Formula, System, Functional, Remark, Result
non-crystalline In–Ga–Zn oxide with [In]:[Ga]:[Zn] = 1:3:6, "Zn atom (neighbours O at 1.88, 1.88 and 1.90 Å; nearest metal Zn at 2.80 Å; 1.69 Å from the defect) at an O vacancy holding one H (charge 0; as H on metal; the missing O was bonded to 1 Ga and 3 Zn; nearest metals Zn at 1.6 Å, Zn at 1.7 Å, Zn at 1.8 Å, Zn at 3.5 Å and Zn at 3.5 Å)", HSE06 on r2SCAN geometries, not checked against measurements; a learned potential made the glass; the isotropic part lacks core polarization; this form is never the stable one in HSE06, a_iso(⁶⁷Zn) -8.2 MHz; zinc-67 principal hyperfine parameter A of smallest magnitude -1.7 MHz; principal value of A(⁶⁷Zn) with the second-largest magnitude -10.4 MHz; largest-magnitude ⁶⁷Zn A-tensor principal component -12.6 MHz
vanadium substitutional V_Hf in free-standing ML 1T-HfSe2, -, HSE06 hybrid DFT, "the spin is unsure; a carrier spreads over the cell; such sites, shapes and spins missed their lab check", total spin magnetisation (q = 0) 3 μB
non-crystalline In–Ga–Zn oxide with [In]:[Ga]:[Zn] = 1:1:4, "Zn atom (bonded to 4 O; 2.55 Å from the defect) at interstitial H (charge +1; as a hydroxyl; nearest metals Zn at 2.3 Å, Ga at 2.5 Å, Zn at 2.5 Å, In at 2.6 Å and Zn at 2.9 Å)", LAK on r2SCAN geometries, such values missed their lab check; a learned potential made the glass; includes a lasting rearrangement of the glass, nuclear quadrupole coupling constant C_Q of ⁶⁷Zn 23.3 MHz
surface reaction cyclo[CH2CH2CH2CHCH](ads) → cyclo[CH2CH2CHCHCH](ads) + H(ads) on RhAl(110) with mixed Al/Rh termination, -, optB88-vdW//rev-vdW-DF2, not checked against measurements, ΔEr (each adsorbed species calculated separately) 0.21 eV